1. O vacancy with extra NH, near the a-HfO₂/a-In₂O₃ interface, distance from interface 1 into the amorphous In₂O₃: 2.4 Å: r²SCAN (remark: one site in one model; a lower structure may be missing; the passivant doesn't stay bonded at the defect; the defect moves or rebonds away from this site; not checked against measurements) reaction energy for passivation with N₂ and H₂ molecules as sources and sinks of atoms (negative if exothermic), E_F at mid-gap of amorphous In₂O₃ 1.27 eV
2. Si dangling bond with N, N, O back bonds plus an extra NH₂, near the interface of Si₄O₅N₂ and Si(001), distance from interface 1 into the amorphous Si₄O₅N₂: 4.1 Å: HISS (remark: one site in one model; the site was built around H, so may be tight; a lower structure may be missing; the passivant also bonds to other atoms; not checked against measurements) passivation ΔE referenced to molecular N₂ and H₂, midgap Fermi level of Si, negative if exothermic -1.49 eV, reaction energy for passivation by NH₃ with release of 1/2 H₂ (E_F at Si mid-gap, negative = exothermic) -0.26 eV
3. dangling bond on a Ge atom bonded to three Ge, with added NH₂, near the interface of GeO₂ on Ge(001), at a depth of 0.8 Å in the Ge from interface 1: HSE06 (remark: one site in one model; the site was built around H, so may be tight; a lower structure may be missing; not checked against measurements) passivation ΔE referenced to molecular N₂ and H₂, midgap Fermi level of Ge, negative if exothermic -0.90 eV, reaction energy for passivation by NH₃ with release of 1/2 H₂ (E_F at Ge mid-gap, negative = exothermic) 0.21 eV
4. an O vacancy with added NH near the interface of amorphous SiO2 on amorphous InGaZnO4, 0.3 Å into the amorphous SiO2 from interface 1: HISS (remark: one site in one model; a nearby site is lower; a lower state of another sort isn't counted; the passivant doesn't stay bonded at the defect; includes a wider rearrangement of the stack; not checked against measurements) reaction energy for passivation with N₂ and H₂ molecules as sources and sinks of atoms (negative if exothermic), E_F at mid-gap of amorphous InGaZnO₄ -0.66 eV, energy of the passivation reaction with NH₃ that releases H₂ (negative = exothermic), E_F at midgap of amorphous InGaZnO₄ 0.56 eV